Task: estimate the r2SCAN result for the (110) face of Sc₄CoNi₃ (P4/mmm, no. 123) (8.8 Å film) (remark: doubtful).
Answer: E_surf 1.58 J m⁻²

Q: What does r²SCAN+rVV10 give for the (001) face of V₂WSi₆ (C222, no. 21) (6.4 Å film) (remark: doubtful: it includes the strain energy of another functional's geometry)?
A: The E_surf is 2.48 J m⁻².